Calculated properties

crystal & case & theory & remark & result \\
\hline
oxygen-vacancy–nitrogen complex near the interface of an amorphous Al2O3 film on amorphous InGa3Zn2O8 & 0.3 Å from interface 1 on the amorphous InGa3Zn2O8 side & r2SCAN meta-GGA & one site in one model; one charge is only metastable; the glass itself may hold the carrier; the passivant doesn't stay bonded at the defect; a nearby site is lower; a lower state of another sort isn't counted; includes a wider rearrangement of the stack; an unsure charge correction; its depth differs with its charge; the same calculation in HSE06 missed its lab check & Fermi level above the amorphous InGa3Zn2O8 VBM at which charge states +5 and +4 have equal formation energy -0.17 eV \\
N_O defect near the interface between amorphous HfO2 and the amorphous InGa3Zn2O8 beneath it & 0.6 Å from interface 1 on the amorphous InGa3Zn2O8 side & HISS & one site in one model; the glass itself may hold the carrier; includes a wider rearrangement of the stack; an unsure charge correction; the same calculation in HSE06 missed its lab check & Fermi level above the amorphous InGa3Zn2O8 VBM at which charge states +5 and +3 have equal formation energy 2.86 eV \\